Calculated properties

Within B3LYP, LiAlTe2 (space group I-42d) is found to have a static k value of 7.7.
Nb₂CoO₆ (space group P4₂/mnm) was studied in HSE06, where its calculated electronic band gap equals 3.07 eV.
CuCNTe (space group R3m) was studied in HSE06, where its calculated electronic band gap equals 2.52 eV.
W₃B (space group Cmcm) was studied in the Boltzmann equation for a metal (on r²SCAN's electron-phonon coupling, with PBEsol's spin-orbit correction), where its r2SCAN electron mean free path at 300 K, including any spin-orbit correction equals 2.8 nm, its phonon contribution to the electrical resistivity at 300 K equals 61.28 uOhm cm, its r2SCAN resistivity of a square wire of width 8 nm at 300 K, including any spin-orbit correction equals 56.2 uOhm cm, its Drude relaxation time at 300 K (r2SCAN, with any spin-orbit correction) equals 6.4 fs, its resistivity anisotropy ρ_max/ρ_min (r2SCAN, with any spin-orbit correction) equals 1.84 and its r2SCAN electron-phonon resistivity at 300 K in the lowest-resistivity direction, including any SOC correction equals 43.36 uOhm cm.
Within evGW0 from r²SCAN, Mg3In2S6 (space group R3) is found to have a minimum direct band gap (evGW0) of 3.61 eV.
Within optB86b-vdW, Pb₂Se₃ (space group P3̄m1) is found to have a ΔEf of -0.28 eV per atom.
chalcopyrite ZnGeP₂ (space group I4̄2d) (temperature: 600) was studied in HSE06, where its phonon thermal conductivity along c at 600 K from Boltzmann transport calculations with the HSE06 hybrid functional equals 18.71 W/m-K.
CsCl-type CdY was studied in r²SCAN, where its ΔEf equals -0.40 eV per atom.